Calculated properties

crystal; system; theory; remark; result
crystalline BP (F-43m) containing 6.25 Ge_P impurities per hundred P sites (2.7×10²¹ cm⁻³); regularly spaced neutral dopants, constrained to the pristine r2SCAN cell; r2SCAN; not checked against measurements; (E_VBM − EF)_SOC − (E_VBM − EF)_noSOC for the rigid-band pristine host with the same number of holes 0.014 eV
cubic SrTiO3 (Pm-3m) with F on 2.08% of the O sites (1.0×10²¹ cm⁻³); periodic array of neutral dopants, at the undoped r2SCAN lattice; r2SCAN; "not checked against measurements; forms that distort the whole host were lower"; shift of the Fermi level relative to the conduction band edge due to spin-orbit coupling (rigid-band undoped host, same electron count) 0.010 eV
Cd-doped GaSb (F-43m, 2.7×10²⁰ cm⁻³, 1.56% of Ga sites substituted); neutral dopants in a periodic supercell, undoped r2SCAN+rVV10 lattice parameters; r2SCAN; not checked against measurements; (E_VBM − EF)_SOC − (E_VBM − EF)_noSOC for the rigid-band pristine host with the same number of holes 0.139 eV